Calculated properties

Formula & Space group & Case & Functional & Calculated electronic band gap [eV] \\
\hline
barium yttrium oxide & Cmcm & lattice fixed to that of BaLa2O4 & DFT-r2SCAN & 3.5 \\
NaLi2BrI2 & I4/mmm & at a pressure of 4 GPa & r2SCAN+D3(BJ) & 5.3 \\